{"formula": "BaAu2Ge2", "sg": "I4/mmm", "xc": "r2SCAN meta-GGA", "magnetic moment [μB/atom]": 0.00}